First-principles data

formula	space group	method	result	experimental value
polar orthorhombic hafnium dioxide	Pca2_1	Boltzmann equation in r2SCAN	share of the lattice thermal conductivity that is tunnelling between modes at 300 K by the Boltzmann equation in r2SCAN 3.39 %; ratio of the best direction's lattice thermal conductivity to the worst's at 300 K by the Boltzmann equation in r2SCAN 1.20; lattice thermal conductivity in its worst direction at 300 K by the Boltzmann equation in r2SCAN 10.26 W/(m K); mean width of the phonons, as a share of their frequency, at 300 K by the Boltzmann equation in r2SCAN 1.66 %; mean lattice thermal conductivity at 300 K by the Boltzmann equation in r2SCAN 11.02 W/(m K); mean lattice thermal conductivity in r2SCAN at 300 K in grains of 20 nm 4.52 W/(m K)	HfO2 (monoclinic, P21/c): thermal conductivity 1.14 W/(m K)
ZnSb2F8	C2/m	HSE06	computed band gap 5.77 eV	-
strontium metavanadate (SrV2O6)	Pnma	Boltzmann equation in r2SCAN	share of the lattice thermal conductivity that is tunnelling between modes at 300 K by the Boltzmann equation in r2SCAN 12.76 %; ratio of the best direction's lattice thermal conductivity to the worst's at 300 K by the Boltzmann equation in r2SCAN 3.75; lattice thermal conductivity in its worst direction at 300 K by the Boltzmann equation in r2SCAN 1.75 W/(m K); mean width of the phonons, as a share of their frequency, at 300 K by the Boltzmann equation in r2SCAN 2.31 %; mean lattice thermal conductivity at 300 K by the Boltzmann equation in r2SCAN 3.54 W/(m K)	-
Ga2Zr4S	C2/m	r2SCAN	width of the hyperbolic range of photon energy 0.00 eV; chroma C* 3; lightness L* 76; redness a* 1; yellowness b* 3; least plasma energy over polarisations 3.09 eV	-